Calculations on Cd2AgSn (No. 216) with DFT-LDA yield a formation energy of 0.14 eV per atom. With r2SCAN meta-GGA, we obtain for K2CdBr3Cl (No. 8) a highest zone-centre vibration of the computed cell of 217.4 cm⁻¹ and an energy of mixing from K2CdBr4 and K2CdCl4 in the C2/m structure of 4.539 meV/atom. With mBEEF, we obtain for CdY2Ag (No. 123) (+2.4% (001) biaxial strain, out-of-plane dimension fixed) a density of states within about 0.2 eV of the Fermi level of 0.710 states/eV per atom, a mean Fermi velocity of 4.121 10⁵ m/s, an energy relative to the unstrained cell of 11.17 meV/atom and a mean in-plane stress, positive in tension of 3.087 GPa. Calculations on anatase HfO2 (No. 141) with r2SCAN meta-GGA yield a calculated band gap of 5.05 eV. Measurements on HfO2 (amorphous) find a band gap of 5.7 eV (electron energy loss spectroscopy). Calculations on ScZrRuFe (No. 216) with MACE-MPA-0 (machine-learned potential) yield a formation energy of -0.39 eV per atom. With DFT-LDA, we obtain for Cs2BaCl4 (I4/mmm) an electron effective mass of 0.44 electron masses. With PET-OMAD-S (machine-learned potential), we obtain for Ca3MgO (Pm-3m) (remark: without LO-TO splitting) a highest zone-center phonon of 250 cm⁻¹. With r2SCAN meta-GGA, we obtain for HfTiSi (No. 139) a density of states within about 0.2 eV of the Fermi level of 0.828 states/eV per atom. With EAM (force field), we obtain for B19 TiAu martensite a lowest optical phonon at the zone centre (negative if imaginary) of 49.27 cm⁻¹. Calculations on MgCd4ZnSe6 (No. 156) with DFT (PBEsol) yield a bulk modulus of 52 GPa. With PET-OMat-S (machine-learned potential), we obtain for Sr2Pd2Mn2Si3Ge (No. 5) a formation energy of -0.54 eV per atom. Calculations on Sr2CuRuFe2Si4 (No. 21) with DFT (PBEsol) (remark: doubtful) yield a density of states within about 0.2 eV of the Fermi level of 0.673 states/eV per atom, a spin polarisation near the Fermi level of -3.96 % and a largest spin moment on one atom of 1.193 μB.